Computed values

At the PBEsol level, LaAgF4 [P4/mmm] shows a volume of 15.7 Å³ per atom.